Computed values

Crystal & Symmetry & System & Functional & V/N [Å³/atom] \\
\hline
TiGaH6 & R-3m & - & SevenNet-0 (machine-learned potential) & 6 \\
UOsGa5 & P4/mmm & +2% biaxial strain in the (100) plane & CHGNet 0.3.0 (machine-learned potential) & 19 \\
W6IrRh & Pm-3 & - & MACE-MPA-0 (machine-learned potential) & 15 \\
Al$_5$NiAgBa & Imm2, No. 44 & - & DFT (PBEsol) & 19 \\